Calculated properties

Q: What does r²SCAN give for ordered LuGaPSb0.5As0.5 (P2, No. 3)?
A: The Lu-site bond length averaged over the 4 nearest neighbours is 2.813 Å.